transition-state theory on HSE06-D3(BJ)//r²SCAN+rVV10 run on a-SiO2 slab with 4.1 surface OH per nm², tetrakis(dimethylamido)hafnium adsorbed on a full inhibitor layer of 1,2,4-triazole (bound by triazole + OH* → C2H2N3* + H2O; 3.4 per nm²), less one molecule per cell,, 1.45 nm² cell, gas at 10 Pa (remark: not checked against measurements; one patch of a glass that a learned potential made; the slab has a lower form; with estimated vibrations) finished: base-10 logarithm of the equilibrium fractional coverage of the intact adsorbate at 250 °C, without reactions = -9.1